r2SCAN+U gives LiNbO3-type FeInO$_3$ a rigidity modulus of 78 GPa and a Young's modulus of elasticity of 206 GPa.